Computed values

Task: estimate the RPBE result for interstitial H at the Σ5 (210)[001] symmetric tilt grain boundary in rock-salt TiN (one solute atom per 0.80 nm²) (remark: not checked against measurements).
Answer: segregation energy from an interstitial site in bulk TiN (negative if bound) (most stable site) -2.50 eV